formula, symmetry, system, method, remark, substitution energy [eV]
zinc-blende HgSe, F-43m, "substitutional Bi on the Hg site, 1 out of 16", MS0, doubtful: it includes the strain energy of another functional's geometry, 0.85
Pt2Si, P31m, "substitutional Ru on the Pt site (11-fold site), 1 out of 18", PET-MAD-S 1.6 (machine-learned potential), -, 0.56
InCuAg4, P4/mmm, "substitutional Pd on the Ag site (13-fold site), 1 out of 16", r2SCAN, -, -0.46
BiCu3S4, Pmn2_1, "substitutional Mo on the Bi site, 1 out of 4", HSE06, doubtful: it includes the strain energy of another functional's geometry, -1.57
Zn4Sn3MgO8, Pm, "substitutional N on the O site (site 8 of 8), 1 out of 16", HSE06+D3(BJ), doubtful: the cell isn't fully relaxed, 3.94
Sn4ZrS6Se4, P3m1, "substitutional Te on the S site (site 4 of 6), 1 out of 18", LDA, doubtful: it includes the strain energy of another functional's geometry, 0.82
GaPtSc, Pnma, "substitutional Ti on the Sc site, 1 out of 8", WC, doubtful: it includes the strain energy of another functional's geometry, 0.91
Nb7BaO9, P4/mmm, "substitutional Na on the Nb site (site 1 of 3), 1 out of 14", r2SCAN+SOC, doubtful: it includes the strain energy of another functional's geometry, 0.95